Simulation summary

compound & symmetry & system & method & remark & result \\
\hline
gas-phase conversion of SiBr$_4$ to SiBr$_3$NHNH$_2$ via protonolysis by N$_2$H$_4$ with release of HBr & - & - & CCSD(T)//ωB97X-D3(BJ) & the same calculation in ωB97M-V missed its lab check on activation energies; its basis overbinds saddles with such heavy atoms, so the barrier is probably too low & activation enthalpy at 298 K (from separated reactants, singlet path) 37.2 kJ/mol \\
MgCl$_2$(10$\bar{1}$4) slab & - & reaction Mg* + 2 Cl* + CF3COOH(g) → Mg vacancy + MgCl(CF3COO)(g) + HCl(g) at a top Mg atom (originally bonded to 5 Cl), lateral cell area of 1.56 nm² & r²SCAN+rVV10 & this method missed its lab check on which materials etch & overall reaction energy per atom removed 3.15 eV \\
Rh & Fm$\bar{3}$m & diffusion of Rh-site Al via Rh vacancies, path: the lowest for long-range travel & r²SCAN & a rival form or path lies close; the same calculation in PBEsol missed its lab check & lowest principal value of the saddle's elastic dipole less the ground state's orientation average (positive if it expands the crystal) 0.2 eV; middle principal value of the saddle's elastic dipole less the ground state's orientation average (positive if it expands the crystal) 0.4 eV; highest principal value of the saddle's elastic dipole less the ground state's orientation average (positive if it expands the crystal) 10.6 eV \\
thermal ALD CoAl film deposited by pulsing Co(Me-amd)2 first, Al(CH$_3$)$_2$Cl second and H$_2$ third onto CoAl(110) terminated by both Al and Co & - & doses: 10 Pa for 2 s then 100 Pa for 10 s then 100 Pa for 10 s, with 5 s purges, Me-amd: N,N'-dimethylacetamidinate & a mean-field microkinetic model on optB88-vdW//rev-vdW-DF2 (worse than guessing on published processes) & this model missed its lab check; the model has no sink for the precursor's carbon, so any that stays limits growth; self-limited growth & net Al growth per cycle (300 °C) 4.4 atoms/nm²; net Co growth per cycle (300 °C) 4.4 atoms/nm²; net Al growth per cycle (400 °C) 4.5 atoms/nm²; net Co growth per cycle (400 °C) 4.5 atoms/nm² \\